DFT results

Ru(EtCp)2 adsorbed on bare hexagonal La2O3(0001), associative (non-dissociative) adsorption at 0.83 nm⁻²
functional: r2SCAN+rVV10
shortest bond from adsorbate H to surface La: 2.90 Å
largest change in Ru-C bond length on adsorption: 0.015 Å